CdInGaSe$_4$ (I-4, no. 82) by DFT (PBEsol) (remark: doubtful) => ε$_s$ 11.6